Simulation summary

| Crystal | Symmetry | System | Theory | Remark | Result | measured |
|---|---|---|---|---|---|---|
| β-K2SO4-type ZnCs2Cl4 | - | - | DFT (r2SCAN) | - | density 3.34 g/cm³; energy above competing phases -24 meV/atom; cohesive energy 3.13 eV/atom | density 3.329 g/cm³ (pycnometry) |
| monoclinic PdNiAs4 | P2_1/c, #14 | - | r2SCAN+rVV10 | - | density 7.62 g/cm³; energy above competing phases 17 meV/atom; cohesive energy 3.91 eV/atom; states at Fermi level 0.20 per eV per atom | - |
| tetragonal Nb2Sn3CdBa6O18 | I4/m, #87 | carriers: holes | hybrid DFT (HSE06) | or more | hole mass in HSE06, in the heaviest direction 50 mₑ | - |
| orthorhombic P2O3 | Fdd2, #43 | - | hybrid DFT (HSE06) | - | magnetic moment 0.00 μB per atom | - |
| cubic ScHO | F-43m, #216 | - | r2SCAN+rVV10 | - | magnetic moment 0.00 μB per atom | - |
| trigonal Mg2SbI | P-3m1, #164 | - | r2SCAN+rVV10 | - | density-of-states mass of the electrons 1.19 mₑ; electron mass in the lightest direction 0.44 mₑ; electron mass in the heaviest direction 0.721 mₑ; electrons' distance to the next band at their edge 1.84 eV; density-of-states mass of the holes 2.362 mₑ; hole mass in the lightest direction 0.569 mₑ | - |
| orthorhombic NiYSi2 | Cmcm, #63 | - | DFT-PBEsol | - | formation energy -0.87 eV per atom | - |
| Rh4H3 | Fd-3m | - | DFT (r2SCAN) | - | formation energy 0.07 eV per atom | - |
| wolframite TaInO4 | - | temperature: 300 | Boltzmann equation in PET-MAD, on a structure that the potential relaxed and DFT didn't | - | mean lattice thermal conductivity at 300 K by the Boltzmann equation in a learned potential 12.48 W/(m K); lattice thermal conductivity in its best direction at 300 K by the Boltzmann equation in a learned potential 17.00 W/(m K); lattice thermal conductivity in its worst direction at 300 K by the Boltzmann equation in a learned potential 8.79 W/(m K); ratio of the best direction's lattice thermal conductivity to the worst's at 300 K by the Boltzmann equation in a learned potential 1.94; mean lattice thermal conductivity with one isotope of each element at 300 K by the Boltzmann equation in a learned potential 12.49 W/(m K); mean width of the phonons, as a share of their frequency, at 300 K by the Boltzmann equation in a learned potential 1.5 % | - |
| trigonal Cu2Tl3Se3 | P3m1, #156 | - | DFT (r2SCAN) | - | density 7.95 g/cm³; cohesive energy 3.02 eV/atom; states at Fermi level 0.317 per eV per atom | - |
| hexagonal SnKSb | P6_3mc, #186 | - | r2SCAN+rVV10 | - | hole mass in the heaviest direction 1.21 mₑ; holes' distance to the next band at their edge 0.73 eV; electrons' least distance to the next band, among the states near their edge 0.49 eV; holes' least distance to the next band, among the states near their edge 0.59 eV; distance from the electrons' edge to the other spin's 0.00 eV; distance from the holes' edge to the other spin's 0.00 eV | - |
| cubic SnRuThLi | F-43m, #216 | - | DFT (r2SCAN) | - | magnetic moment 0.00 μB per atom | - |
| cubic Sn4La12C3 | Im-3m, #229 | - | DFT (r2SCAN) | - | magnetic moment 0.07 μB per atom | - |
| orthorhombic MoNbSi4 | F222, #22 | - | DFT-PBEsol | - | magnetic moment 0.00 μB per atom | - |
| tetragonal AuCl | I4_1/amd, #141 | - | rev-vdW-DF2 | - | volume 25.1 Å³ per atom | - |
| tetragonal ZrSiTe | P4/nmm, #129 | - | DFT (r2SCAN) | - | formation energy -0.90 eV per atom | - |
| orthorhombic RuUGe | Pnma, #62 | - | DFT (r2SCAN) | - | volume 18.8 Å³ per atom | - |
| cubic ZnCaSi | F-43m, #216 | - | hybrid DFT (HSE06) | without LO-TO splitting | highest zone-center phonon 307 cm⁻¹ | - |
| monoclinic Te2IBr | C2/m, #12 | - | HSE06+D3 | - | calculated band gap 1.22 eV | - |
| trigonal Ba2KNH2 | P-3m1, #164 | - | r2SCAN+rVV10 | - | volume 23.1 Å³ per atom | - |
| hexagonal Mo3InTe3 | P6_3/m, #176 | - | PBEsol, Reuss's bound at 300 K | - | Reuss bulk modulus at 300 K by PBEsol 30.1 GPa | - |
| BiCl3 | R-3 | - | r2SCAN+rVV10 | - | formation energy -1.19 eV per atom | BiCl3 (phase not stated): formation enthalpy -379.1 kJ/mol (298 K) |
| trigonal Al2Rh3Mg | P-3m1, #164 | - | phonons alone in PBEsol, at 300 K | - | mean free path of electrons at 300 K 56.9 nm | - |
| rhombohedral CdSb2Te4 | R-3m, #166 | - | r2SCAN+rVV10 | - | calculated band gap 0.29 eV | - |
| defect chalcopyrite Al2CdSe4 | - | - | r2SCAN with independent particles and rev-vdW-DF2's gap | - | electronic permittivity by independent particles 6.71; spread of the onset of absorption between polarisations 0.11 eV | - |
| trigonal BeOsRuO | P3m1, #156 | wavelength: 633, thickness: 10 | DFT (r2SCAN) | - | least plasma energy over polarisations 0.00 eV; ratio of the second-greatest to the greatest of the three principal plasma energies 1; reflectance at 633 nm 52 %; plasmonic quality −ε1/ε2 at 633 nm 0.00; lightness L* 79; redness a* -1 | - |
| cubic ZnNb6Te | Pm-3, #200 | - | linear response in r2SCAN | - | electron-phonon coupling λ 1.01 | - |
| orthorhombic TcAs | Pnma, #62 | compare: mixture | PBEsol against the same mixture | - | energy in PBEsol above the mixture of its competing phases 5 meV per atom | - |
| hexagonal In2Mg3Ba | P6/mmm, #191 | - | DFT (r2SCAN) | - | density 4.24 g/cm³; cohesive energy 2.27 eV/atom; states at Fermi level 0.448 per eV per atom | - |
| tetragonal Cd7Rh4Sc5 | P4/mmm, #123 | - | DFT (r2SCAN) | - | root-mean-square Fermi velocity 5.56 10⁵ m/s; ratio of the middle to the lowest plasma frequency 1.2 | - |
| Sr3PbSe4 | I4/mmm | - | an optimally tuned hybrid (PBE-based, with a spin-orbit correction) | - | calculated excess of the least direct gap over the band gap, by the optimally tuned hybrid 0.00 eV | - |
| cubic Rb2SeCl6 | Fm-3m, #225 | start: r²SCAN | G0W0 from r2SCAN | - | least direct gap by G0W0 from r2SCAN 4.46 eV; excess of the least direct gap over the band gap by G0W0 from r2SCAN 0.28 eV | - |